Relaxed structures from a DFT study of Be on Ga's site at the Ga core of the Lomer edge dislocation in GaAs (F-43m)

They can include metastable forms and reference structures, such as a clean host or a free molecule. Learned potentials proposed many of the starting structures, and made any amorphous part.

The defect in the dipole's cell (As280BeGa279, charge +1), relaxed in r2SCAN:
560
Lattice="19.9079 -20.1493 -2.0116 19.9108 20.1493 1.9971 0 0 16.0337" pbc="T T T"
Ga 19.95 -18.002 -0.007
As 22.044 -16.563 -0.009
As 18.073 -16.511 -0.008
Ga 24.433 -12.28 -0.009
Ga 20.441 -12.248 -0.008
Ga 16.548 -12.143 -0.006
Ga 12.633 -11.981 -0.005
As 26.511 -10.88 -0.01
As 18.532 -10.753 -0.007
As 22.454 -10.812 -0.01
As 10.616 -10.676 -0.003
As 14.64 -10.681 -0.004
Ga 8.646 -6.671 -0.01
Ga 12.603 -6.679 -0.004
Ga 16.5 -6.561 -0.011
Ga 20.372 -6.478 -0.009
Ga 24.379 -6.468 -0.01
Ga 28.469 -6.376 -0.011
Ga 32.581 -6.378 -0.012
As 10.628 -5.348 -0.015
As 6.723 -5.24 0.012
As 14.501 -5.221 -0.006
As 18.358 -5.039 -0.007
As 22.319 -5.027 -0.009
As 26.357 -4.974 -0.011
As 34.693 -4.976 -0.013
As 30.525 -4.854 -0.012
Ga 9.432 -1.182 0.043
Ga 11.865 -1.236 -0.027
Ga 5.545 -0.819 0.007
Ga 15.695 -0.828 -0.005
Ga 1.535 -0.743 0.001
Ga 19.697 -0.744 -0.008
Ga 23.73 -0.699 -0.009
Ga 37.321 -0.699 -0.014
Ga 27.821 -0.621 -0.011
Ga 33.232 -0.621 -0.013
As 19.554 -19.404 1.996
Ga 18.292 -15.095 1.997
Ga 22.258 -15.138 1.996
As 20.328 -13.671 1.996
As 24.347 -13.735 1.994
As 16.477 -13.519 1.999
Ga 18.53 -9.358 1.996
Ga 22.456 -9.366 1.995
Ga 26.501 -9.39 1.993
Ga 30.525 -9.398 1.992
Ga 10.617 -9.334 2
Ga 14.629 -9.333 1.997
As 8.613 -8.01 1.997
As 12.624 -8.017 2
As 16.577 -7.928 1.995
As 20.472 -7.9 1.996
As 24.464 -7.927 1.994
As 28.512 -7.873 1.993
Ga 10.625 -4.025 2
Ga 6.844 -3.856 2.003
Ga 14.393 -3.862 2
Ga 18.168 -3.628 1.997
Ga 22.134 -3.597 1.995
Ga 26.223 -3.519 1.993
Ga 34.828 -3.521 1.992
Ga 30.526 -3.361 1.992
As 8.798 -2.511 2.001
As 12.446 -2.509 1.989
As 5.118 -2.213 2.006
As 16.118 -2.217 1.999
As 20.053 -2.149 1.996
As 24.061 -2.118 1.995
As 36.991 -2.118 1.99
As 28.225 -2.023 1.993
As 32.828 -2.023 1.991
Ga 8.191 1.927 2.012
Ga 13.053 1.913 2.003
Ga 4.055 2.104 2.006
Ga 17.182 2.098 1.997
Ga 21.194 2.145 1.996
Ga 25.13 2.204 1.995
Ga 35.924 2.206 1.99
Ga 28.794 2.681 1.993
Ga 32.261 2.681 1.992
As 10.618 3.112 2.001
As 6.242 3.472 2.002
As 14.993 3.467 1.998
As 19.098 3.583 1.997
As 23.07 3.636 1.996
As 26.771 3.931 1.994
As 34.283 3.933 1.992
As 30.527 4.278 1.993
Ga 8.601 7.726 2.002
Ga 12.633 7.722 2
Ga 16.706 7.86 1.996
Ga 20.701 7.896 1.996
Ga 24.595 8.003 1.996
Ga 28.512 8.167 1.994
As 10.617 9.246 2
As 14.63 9.264 1.999
As 18.686 9.331 1.997
As 22.609 9.392 1.996
As 26.503 9.466 1.998
Ga 24.633 13.573 1.998
Ga 16.761 13.677 1.998
Ga 20.767 13.667 1.998
As 18.821 15.119 1.998
As 22.782 15.106 1.999
Ga 19.95 -18.002 4
As 22.044 -16.563 4
As 18.074 -16.512 4
Ga 24.433 -12.28 3.998
Ga 20.439 -12.246 4
Ga 16.546 -12.14 4.002
Ga 12.633 -11.978 4.003
As 26.511 -10.88 3.997
As 18.53 -10.75 4.001
As 22.454 -10.812 3.999
As 10.616 -10.675 4.004
As 14.639 -10.676 4.002
Ga 8.638 -6.673 4.005
Ga 12.603 -6.675 4.003
Ga 16.501 -6.563 4.002
Ga 20.372 -6.478 4
Ga 24.38 -6.468 3.998
Ga 28.469 -6.376 3.997
Ga 32.582 -6.378 3.996
As 10.62 -5.359 4.004
As 6.732 -5.221 4.005
As 14.505 -5.223 4.003
As 18.36 -5.04 4.001
As 22.32 -5.028 3.999
As 26.358 -4.974 3.998
As 34.694 -4.976 3.996
As 30.526 -4.854 3.997
Ga 9.406 -1.231 4.004
Ga 11.841 -1.234 4.004
Ga 5.553 -0.814 4.006
Ga 15.688 -0.823 4.002
Ga 1.538 -0.742 4.007
Ga 19.697 -0.744 4.001
Ga 23.731 -0.699 3.999
Ga 37.322 -0.699 3.994
Ga 27.821 -0.621 3.998
Ga 33.232 -0.621 3.996
As 7.753 0.532 4.005
As 13.488 0.53 4.003
As 3.676 0.698 4.007
As 17.559 0.695 4.001
As 21.589 0.745 4
As 25.625 0.816 3.999
As 35.43 0.818 3.994
As 29.284 1.343 3.997
As 31.771 1.344 3.996
Ga 10.617 4.642 4.004
Ga 6.404 4.918 4.006
Ga 14.83 4.911 4.002
Ga 18.885 5.006 4.001
Ga 22.852 5.051 4.001
Ga 26.681 5.303 3.998
Ga 34.374 5.305 3.996
Ga 30.528 5.577 3.997
As 8.582 6.219 4.005
As 12.652 6.215 4.003
As 16.794 6.409 4.002
As 20.814 6.474 4.001
As 24.666 6.629 4.001
As 28.517 6.835 3.998
As 32.537 6.837 3.997
Ga 14.641 10.755 4.003
Ga 18.684 10.776 4.002
Ga 22.609 10.785 4.001
Ga 26.521 10.819 3.997
As 16.677 12.218 4.003
As 20.668 12.244 4.002
As 24.564 12.212 4.003
As 12.631 12.275 4.004
Ga 22.976 16.522 4.001
Ga 19.008 16.551 4.002
As 21.092 18.001 4.001
As 19.553 -19.403 6.004
Ga 18.292 -15.095 6.004
Ga 22.258 -15.138 6.003
As 20.328 -13.671 6.004
As 24.347 -13.735 6.003
As 16.477 -13.519 6.005
Ga 18.53 -9.358 6.007
Ga 22.457 -9.367 6.003
Ga 26.501 -9.39 6.002
Ga 30.525 -9.398 6
Ga 10.618 -9.334 6.008
Ga 14.629 -9.332 6.007
As 8.613 -8.01 6.012
As 12.624 -8.017 6.007
As 16.577 -7.929 6.009
As 20.472 -7.9 6.005
As 24.464 -7.928 6.002
As 28.512 -7.873 6.001
Ga 10.625 -4.025 6.008
Ga 6.845 -3.856 6.006
Ga 14.393 -3.863 6.006
Ga 18.168 -3.628 6.004
Ga 22.134 -3.597 6.003
Ga 26.223 -3.519 6.002
Ga 34.828 -3.521 6
Ga 30.526 -3.361 6.001
As 8.798 -2.511 6.007
As 12.446 -2.509 6.018
As 5.118 -2.213 6.007
As 16.118 -2.217 6.004
As 20.053 -2.148 6.005
As 24.061 -2.118 6.003
As 36.991 -2.118 5.998
As 28.225 -2.023 6.002
As 32.828 -2.023 6
Ga 8.191 1.926 5.999
Ga 13.052 1.913 6.002
Ga 4.055 2.104 6.009
Ga 17.182 2.097 6.004
Ga 21.193 2.144 6.004
Ga 25.131 2.204 6.004
Ga 35.924 2.206 5.998
Ga 28.794 2.68 6.001
Ga 32.261 2.681 6
As 10.618 3.112 6.007
As 6.242 3.473 6.009
As 14.993 3.467 6.007
As 19.098 3.583 6.005
As 23.069 3.635 6.004
As 26.771 3.931 6.002
As 34.283 3.933 6
As 30.527 4.277 6.001
Ga 8.601 7.726 6.007
Ga 12.633 7.722 6.007
Ga 16.707 7.861 6.008
Ga 20.701 7.895 6.005
Ga 24.6 8.009 6.003
Ga 28.512 8.169 6.002
As 10.617 9.246 6.008
As 14.63 9.264 6.007
As 18.686 9.331 6.007
As 22.61 9.392 6.004
As 26.508 9.475 6.003
Ga 24.646 13.588 6.003
Ga 16.763 13.678 6.007
Ga 20.77 13.669 6.005
As 18.823 15.12 6.005
As 22.785 15.109 6.004
Ga 19.95 -18.003 8.008
As 22.047 -16.563 8.007
As 18.075 -16.511 8.008
Ga 24.434 -12.281 8.007
Ga 20.441 -12.248 8.009
Ga 16.548 -12.143 8.01
Ga 12.633 -11.981 8.011
As 26.511 -10.881 8.006
As 18.532 -10.753 8.01
As 22.455 -10.812 8.008
As 10.616 -10.676 8.011
As 14.64 -10.681 8.009
Ga 8.646 -6.671 8.019
Ga 12.603 -6.678 8.011
Ga 16.5 -6.561 8.015
Ga 20.371 -6.478 8.008
Ga 24.379 -6.468 8.007
Ga 28.469 -6.376 8.005
Ga 32.581 -6.378 8.004
As 10.628 -5.348 8.023
As 6.724 -5.239 7.997
As 14.501 -5.221 8.012
As 18.358 -5.039 8.009
As 22.319 -5.027 8.008
As 26.357 -4.974 8.006
As 34.693 -4.976 8.004
As 30.525 -4.854 8.005
Ga 9.432 -1.182 7.966
Ga 11.865 -1.236 8.035
Ga 5.545 -0.819 8.005
Ga 15.695 -0.828 8.009
Ga 1.535 -0.743 8.014
Ga 19.697 -0.744 8.009
Ga 23.73 -0.699 8.007
Ga 37.321 -0.699 8.002
Ga 27.821 -0.621 8.006
Ga 33.232 -0.621 8.004
As 7.745 0.537 8.004
As 13.5 0.531 8.004
As 3.676 0.698 8.014
As 17.56 0.696 8.009
As 21.589 0.745 8.008
As 25.624 0.816 8.008
As 35.429 0.818 8.002
As 29.284 1.343 8.006
As 31.771 1.344 8.005
Ga 10.616 4.647 8.005
Ga 6.406 4.92 8.011
Ga 14.825 4.903 8.015
Ga 18.883 5.005 8.01
Ga 22.851 5.051 8.007
Ga 26.68 5.303 8.006
Ga 34.374 5.305 8.004
Ga 30.528 5.576 8.005
As 8.582 6.221 8.011
As 12.652 6.216 8.011
As 16.79 6.405 8.013
As 20.812 6.473 8.009
As 24.666 6.629 8.005
As 28.517 6.835 8.006
As 32.537 6.837 8.003
Ga 14.64 10.755 8.011
Ga 18.684 10.777 8.01
Ga 22.609 10.785 8.006
Ga 26.521 10.819 8.009
As 16.677 12.218 8.011
As 20.669 12.245 8.008
As 24.564 12.212 8.003
As 12.631 12.275 8.012
Ga 22.976 16.522 8.007
Ga 19.008 16.551 8.009
As 21.092 18.001 8.008
As 8.804 -2.576 9.921
As 19.549 -19.401 10.013
Ga 18.293 -15.096 10.013
Ga 22.26 -15.139 10.012
As 20.33 -13.672 10.012
As 24.349 -13.737 10.011
As 16.478 -13.519 10.014
Ga 18.532 -9.359 10.015
Ga 22.457 -9.366 10.012
Ga 26.501 -9.39 10.01
Ga 30.524 -9.398 10.009
Ga 10.619 -9.339 10.017
Ga 14.633 -9.339 10.013
As 8.604 -8.028 10.011
As 12.628 -8.024 10.012
As 16.578 -7.931 10.016
As 20.472 -7.9 10.013
As 24.464 -7.928 10.011
As 28.512 -7.873 10.01
Ga 6.803 -3.899 10.005
Ga 14.372 -3.853 10.008
Ga 18.161 -3.629 10.012
Ga 22.131 -3.597 10.012
Ga 26.221 -3.519 10.01
Ga 34.827 -3.521 10.008
Ga 30.525 -3.361 10.009
As 5.111 -2.219 10.009
As 16.109 -2.217 10.015
As 20.047 -2.149 10.013
As 24.058 -2.118 10.012
As 36.99 -2.118 10.007
As 28.224 -2.023 10.01
As 32.827 -2.023 10.008
Ga 8.219 1.947 9.971
Ga 13.058 1.879 10.019
Ga 4.06 2.106 10.011
Ga 17.176 2.097 10.013
Ga 21.191 2.145 10.012
Ga 25.129 2.204 10.012
Ga 35.924 2.206 10.006
Ga 28.794 2.681 10.01
Ga 32.261 2.681 10.009
As 10.624 3.119 10.011
As 6.251 3.474 10.017
As 14.982 3.458 10.022
As 19.095 3.582 10.014
As 23.068 3.636 10.012
As 26.77 3.931 10.01
As 34.283 3.933 10.008
As 30.527 4.278 10.009
Ga 8.601 7.727 10.015
Ga 12.631 7.721 10.016
Ga 16.707 7.862 10.015
Ga 20.7 7.896 10.013
Ga 24.595 8.003 10.009
Ga 28.512 8.167 10.01
As 10.617 9.247 10.016
As 14.629 9.264 10.016
As 18.686 9.332 10.014
As 22.609 9.392 10.011
As 26.503 9.466 10.007
Ga 24.634 13.574 10.008
Ga 16.761 13.677 10.015
Ga 20.767 13.667 10.012
As 18.821 15.119 10.013
As 22.782 15.106 10.009
Ga 10.664 -4.06 10.061
As 12.42 -2.472 10.09
Ga 19.951 -18.003 12.019
As 22.047 -16.563 12.017
As 18.075 -16.511 12.017
Ga 24.434 -12.281 12.015
Ga 20.441 -12.249 12.017
Ga 16.548 -12.143 12.019
Ga 12.634 -11.982 12.02
As 26.511 -10.881 12.015
As 18.532 -10.754 12.018
As 22.455 -10.812 12.015
As 10.616 -10.679 12.021
As 14.64 -10.68 12.019
Ga 8.614 -6.708 12.022
Ga 12.626 -6.695 12.02
Ga 16.497 -6.56 12.019
Ga 20.37 -6.477 12.017
Ga 24.379 -6.468 12.015
Ga 28.468 -6.376 12.014
Ga 32.58 -6.378 12.013
As 10.612 -5.418 12.021
As 6.722 -5.238 12.022
As 14.503 -5.212 12.02
As 18.357 -5.038 12.018
As 22.319 -5.027 12.016
As 26.357 -4.974 12.014
As 34.692 -4.976 12.012
As 30.525 -4.854 12.014
Ga 8.775 -1.49 12.021
Be 12.514 -1.479 12.02
Ga 5.483 -0.837 12.023
Ga 15.684 -0.817 12.018
Ga 1.523 -0.748 12.024
Ga 19.694 -0.746 12.017
Ga 23.728 -0.699 12.016
Ga 37.318 -0.7 12.011
Ga 27.82 -0.621 12.014
Ga 33.231 -0.621 12.013
As 13.412 0.476 12.02
As 7.719 0.615 12.022
As 3.655 0.714 12.024
As 17.556 0.696 12.018
As 21.585 0.744 12.016
As 25.623 0.816 12.016
As 35.428 0.819 12.011
As 29.283 1.343 12.014
As 31.77 1.345 12.013
Ga 10.611 4.645 12.021
Ga 6.41 4.92 12.022
Ga 14.826 4.908 12.019
Ga 18.882 5.005 12.017
Ga 22.85 5.051 12.017
Ga 26.68 5.303 12.014
Ga 34.374 5.305 12.012
Ga 30.527 5.576 12.013
As 8.582 6.223 12.021
As 12.649 6.214 12.02
As 16.791 6.408 12.019
As 20.812 6.474 12.017
As 24.665 6.628 12.015
As 28.517 6.835 12.014
As 32.537 6.836 12.012
Ga 14.639 10.754 12.02
Ga 18.683 10.777 12.018
Ga 22.606 10.783 12.016
Ga 26.51 10.806 12.012
As 16.676 12.217 12.019
As 20.667 12.244 12.017
As 24.561 12.21 12.014
As 12.63 12.275 12.02
Ga 19.005 16.549 12.018
Ga 22.966 16.512 12.014
As 21.089 18 12.015
As 19.553 -19.403 14.022
Ga 18.292 -15.095 14.022
Ga 22.258 -15.138 14.022
As 20.329 -13.671 14.021
As 24.347 -13.735 14.02
As 16.477 -13.519 14.023
Ga 18.532 -9.359 14.022
Ga 22.457 -9.367 14.02
Ga 26.501 -9.39 14.019
Ga 30.525 -9.398 14.018
Ga 10.619 -9.339 14.024
Ga 14.633 -9.339 14.025
As 8.604 -8.028 14.032
As 12.628 -8.024 14.028
As 16.578 -7.931 14.021
As 20.472 -7.9 14.021
As 24.464 -7.928 14.019
As 28.512 -7.874 14.018
Ga 10.664 -4.06 13.981
Ga 6.803 -3.899 14.038
Ga 14.371 -3.853 14.032
Ga 18.161 -3.629 14.023
Ga 22.131 -3.597 14.02
Ga 26.221 -3.519 14.019
Ga 34.827 -3.521 14.017
Ga 30.525 -3.361 14.018
As 12.42 -2.472 13.952
As 5.111 -2.219 14.037
As 16.109 -2.217 14.022
As 20.047 -2.149 14.022
As 24.058 -2.118 14.02
As 36.99 -2.118 14.016
As 28.224 -2.023 14.019
As 32.827 -2.023 14.017
Ga 13.057 1.88 14.02
Ga 4.06 2.106 14.037
Ga 17.176 2.097 14.023
Ga 21.191 2.144 14.021
Ga 25.129 2.204 14.02
Ga 35.924 2.206 14.015
Ga 28.794 2.681 14.018
Ga 32.261 2.681 14.017
As 10.624 3.119 14.031
As 6.252 3.474 14.028
As 14.982 3.458 14.017
As 19.095 3.582 14.022
As 23.068 3.636 14.021
As 26.77 3.931 14.019
As 34.283 3.933 14.017
As 30.527 4.278 14.018
Ga 8.601 7.727 14.028
Ga 12.631 7.721 14.025
Ga 16.707 7.862 14.023
Ga 20.7 7.895 14.021
Ga 24.596 8.004 14.02
Ga 28.511 8.166 14.019
As 10.617 9.247 14.025
As 14.629 9.264 14.024
As 18.686 9.332 14.023
As 22.608 9.391 14.02
As 26.503 9.468 14.019
Ga 24.629 13.573 14.02
Ga 16.76 13.677 14.023
Ga 20.764 13.665 14.022
As 18.82 15.119 14.022
As 22.779 15.105 14.021
As 8.803 -2.577 14.121
Ga 8.219 1.947 14.074
As 7.745 0.537 16.041
As 13.5 0.531 16.035
As 3.676 0.699 16.034
As 17.561 0.696 16.026
As 21.589 0.745 16.025
As 25.624 0.816 16.025
As 35.429 0.818 16.019
As 29.284 1.343 16.022
As 31.771 1.345 16.021
Ga 10.617 4.647 16.037
Ga 6.406 4.92 16.034
Ga 14.825 4.903 16.024
Ga 18.883 5.005 16.026
Ga 22.851 5.051 16.025
Ga 26.68 5.303 16.023
Ga 34.374 5.305 16.021
Ga 30.527 5.576 16.022
As 8.582 6.221 16.032
As 12.652 6.216 16.029
As 16.79 6.405 16.025
As 20.812 6.474 16.026
As 24.665 6.628 16.024
As 28.516 6.835 16.023
As 32.537 6.836 16.021
Ga 14.639 10.754 16.028
Ga 18.683 10.776 16.027
Ga 22.606 10.783 16.025
Ga 26.51 10.806 16.027
As 16.676 12.217 16.028
As 20.667 12.244 16.026
As 24.561 12.21 16.025
As 12.63 12.275 16.029
Ga 19.005 16.549 16.027
Ga 22.966 16.512 16.028
As 21.089 18 16.027
